Computed values

Calculations on HfNiGa [P-62m] with optB88-vdW yield a density of states within about 0.2 eV of the Fermi level of 0.345 states/eV per atom.
Calculations on Bi₃Sb₂Se [Immm, no. 71] with PBEsol yield a density of states within about 0.2 eV of the Fermi level of 0.535 states/eV per atom.
With revTPSS, we obtain for NbFe2 [Fd-3m] a density of states within about 0.2 eV of the Fermi level of 1.251 states/eV per atom, a spin polarisation near the Fermi level of -7.32 % and a largest spin moment on one atom of 1.686 μB.
Calculations on Cu₆AlSn [P6̄m2, no. 187] with PBEsol yield a density of states within about 0.2 eV of the Fermi level of 0.314 states/eV per atom.
Calculations on ZrNi₂Cd₅ [I4/mmm, no. 139] with SOGGA yield a density of states within about 0.2 eV of the Fermi level of 0.489 states/eV per atom.
With PBEsol+SOC, we obtain for PdZn [Pmmn, no. 59] a density of states within about 0.2 eV of the Fermi level of 0.326 states/eV per atom.
Calculations on PtSn₄ [Ccce, no. 68] with WC yield a density of states within about 0.2 eV of the Fermi level of 0.314 states/eV per atom.
Calculations on Ni₇Sn [P6̄m2, no. 187] (-2.4% (0001) biaxial strain) with r2SCAN yield a density of states within about 0.2 eV of the Fermi level of 1.156 states/eV per atom, a spin polarisation near the Fermi level of -66.18 %, a largest spin moment on one atom of 0.736 μB, an energy relative to the unstrained cell of 16.19 meV/atom and a mean in-plane stress, positive in tension of -9.814 GPa.
Calculations on MoSiO₂ [P3m1, no. 156] (at a pressure of 1 GPa) with HSE06 yield a density of states within about 0.2 eV of the Fermi level of 0.233 states/eV per atom and a mean Fermi velocity of 7.882 10⁵ m/s.
Calculations on HfTiNi2Si2 [Amm2] (-1.5% biaxial strain in the (001) plane) with MGGAC yield a density of states within about 0.2 eV of the Fermi level of 0.462 states/eV per atom.
Calculations on palladium diselenide (PdSe₂) [P6₃/mmc, no. 194] with vdW-DF2 yield a density of states within about 0.2 eV of the Fermi level of 0.787 states/eV per atom and an energy relative to the octahedral (1T) structure of 239.5 meV/atom.
Calculations on Pd4NiCuSn2 [Pmmm] (+4.5% shear strain between [010] and [001]) with optB88-vdW yield a density of states within about 0.2 eV of the Fermi level of 0.425 states/eV per atom.